Simulation summary

## In2GaSb3 (space group C2/m), Immm order
HSE06 results
D(E) averaged from about 0.4 eV below to about 0.4 eV above EF: 0.510 states/eV per atom

## Ti2FeNi9 (space group P4/mmm)
PBEsol+SOC results
D(E) averaged from about 0.4 eV below to about 0.4 eV above EF: 0.595 states/eV per atom
maximum spin magnetic moment on a single atom: 2.976 μ_B
highest atom-resolved orbital moment mL in absolute value: 0.054 μ_B

## CoOF (space group P4_12_12)
LDA results
remark: not the ground state
D(E) averaged from about 0.4 eV below to about 0.4 eV above EF: 0.830 states/eV per atom
spin polarization P close to the Fermi level: -26.12 %
maximum spin magnetic moment on a single atom: 1.553 μ_B

## Ti6Nb3FeRu2 (space group Cmmm), -4.5% uniaxial strain along [100]
HISS results
D(E) averaged from about 0.4 eV below to about 0.4 eV above EF: 0.512 states/eV per atom

## GaAs (space group Cmcm)
LDA results
D(E) averaged from about 0.4 eV below to about 0.4 eV above EF: 0.361 states/eV per atom

## CaCu3O4 (space group Pm-3n)
LDA (VWN) results
D(E) averaged from about 0.4 eV below to about 0.4 eV above EF: 0.405 states/eV per atom

## MnFe3B4 (space group Cm)
PBEsol results
D(E) averaged from about 0.4 eV below to about 0.4 eV above EF: 0.654 states/eV per atom
spin polarization P close to the Fermi level: -37.13 %
maximum spin magnetic moment on a single atom: 1.647 μ_B
ΔE vs. Pmm2 order: -3.389 meV atom⁻¹

## V2Ta3Nb2C7 (space group R3m), +0.8% uniaxial strain along [0001]
r2SCAN results
D(E) averaged from about 0.4 eV below to about 0.4 eV above EF: 0.390 states/eV per atom
energy difference ΔE with respect to the unstrained lattice: 0.953 meV atom⁻¹
uniaxial stress (+ tensile, − compressive): 3.697 GPa

## ScHf2Fe9 (space group R-3m)
r2SCAN results
D(E) averaged from about 0.4 eV below to about 0.4 eV above EF: 0.552 states/eV per atom
spin polarization P close to the Fermi level: -7.63 %
maximum spin magnetic moment on a single atom: 2.473 μ_B

## TaS2 (space group Fmm2), started as Cmm2
HSEsol results
D(E) averaged from about 0.4 eV below to about 0.4 eV above EF: 0.527 states/eV per atom

## Ge5Si8C (space group R3m), -3% biaxial strain in the (0001) plane
vdW-DF results
D(E) averaged from about 0.4 eV below to about 0.4 eV above EF: 0.073 states/eV per atom
energy difference ΔE with respect to the unstrained lattice: 21.87 meV atom⁻¹
mean in-plane stress (negative in compression): -5.884 GPa

## MnAl6 (space group Cmcm), -1.5% uniaxial strain along [001]
r2SCAN results
D(E) averaged from about 0.4 eV below to about 0.4 eV above EF: 0.316 states/eV per atom
energy difference ΔE with respect to the unstrained lattice: 1.607 meV atom⁻¹
uniaxial stress (+ tensile, − compressive): -2.364 GPa

## Co3Zn2B2 (space group Cmmm), spins ferromagnetic
r2SCAN results
D(E) averaged from about 0.4 eV below to about 0.4 eV above EF: 0.388 states/eV per atom
spin polarization P close to the Fermi level: -19.92 %
maximum spin magnetic moment on a single atom: 1.586 μ_B

## NiPtIr12 (space group P-1), on the lattice of NiPtCu12
PBEsol results
D(E) averaged from about 0.4 eV below to about 0.4 eV above EF: 0.781 states/eV per atom

## PbSi5Ge6 (space group P3m1)
MS2 results
D(E) averaged from about 0.4 eV below to about 0.4 eV above EF: 0.140 states/eV per atom

## ordered SnReSe2.5Te1.5 (space group P3m1), at 6 GPa
MS-PBEl results
remark: doubtful: the average over energy may be far from the value at the Fermi level itself, and can even change the other way
D(E) averaged from about 0.4 eV below to about 0.4 eV above EF: 0.561 states/eV per atom